First-principles data

SrAl₂ZrO₆ in R32, No. 155, lattice fixed to that of BaAl₂ZrO₆ | LAK | mean electron mass: 1.33 electron masses
Cs2PdHg2Cl8 in C2/m, on the lattice of Rb2PdHg2Cl8 | SCAN+rVV10 | mean electron mass: 1.86 electron masses
CaScAgTe₃ in Cmcm, No. 63 | GGA-PBEsol (remark: doubtful: the gap is so narrow that the bands may be inverted) | mean electron mass: 0.59 electron masses
ZrSn2S6 in P-3m1 | r²SCAN+D3(BJ) | mean electron mass: 0.67 electron masses
YAlN2 in C2/m | GGA-PBEsol (remark: doubtful) | mean electron mass: 0.35 electron masses
CFN in Imm2, No. 44 | EV93 | mean electron mass: 0.81 electron masses
karrooite (magnesium dititanate) in Cmcm, No. 63, biaxially strained by +0.8% in the (010) plane | GFN1-xTB (tight binding) (remark: doubtful) | mean electron mass: 2.30 electron masses
BiAs₅Se₆Te₃ in P3m1, No. 156 | r²SCAN+D3(BJ) | mean electron mass: 0.10 electron masses
NaInCr₂O₈ in C2/m, No. 12 | r²SCAN | mean electron mass: 2.32 electron masses
SrTiV₂O₈ in P3̄m1, No. 164, biaxially strained by +2.4% in the (112̄0) plane | r²SCAN | mean electron mass: 1.10 electron masses
CdTiN₂ in Pna2₁, No. 33, lattice fixed to that of ZnTiN₂ | SG4 | mean electron mass: 1.52 electron masses
Ti₂GeSiO₈ in I4̄, No. 82 | GGA-PBEsol (remark: doubtful) | mean electron mass: 3.11 electron masses
spinel ZnGa2O4 in Fd-3m | r²SCAN | mean electron mass: 0.26 electron masses
C₂₂H₁₈N₄O₆S₂ in P2₁/c, No. 14, ε_[100] = +1%, uniaxial | r²SCAN+D3(BJ) (remark: doubtful) | mean electron mass: 5.26 electron masses
C₄H₁₀F₄SiS₂ in P2₁/c, No. 14, lattice fixed to that of C₄H₁₀F₄GeS₂ | LDA | mean electron mass: 1.32 electron masses
BaSr2MgSb2O in I4mm | v2-sregTM | mean electron mass: 0.15 electron masses
VS₂H in R3m, No. 160, lattice fixed to that of TaS₂H | rMS-RPBEl | mean electron mass: 1.43 electron masses
calcium hexafluorosilicate in R3̄, No. 148 | r²SCAN (remark: doubtful: it relaxed to a cell whose proportions differ from the given one's by over 8%) | mean electron mass: 0.58 electron masses
K5AuAs2 in R-3m | GGA-PBEsol | mean electron mass: 0.22 electron masses
Cd₅ZnS₃Se₃ in P3m1, No. 156, biaxially strained by -1.5% in the (101̄0) plane | r²SCAN | mean electron mass: 0.13 electron masses
Mg₂SnSiAs₄ in I4̄, No. 82, biaxially strained by -1% in the (100) plane | LDA | mean electron mass: 0.11 electron masses
zirconium trisulfide in Cmcm, No. 63, pressure: 1.5 GPa | rev-vdW-DF2 | mean electron mass: 0.75 electron masses
NaLi2Ba3SbBi2 in Cm | r²SCAN | mean electron mass: 0.31 electron masses
LuTiTaO₆ in P3̄1c, No. 163 | r²SCAN | mean electron mass: 1.73 electron masses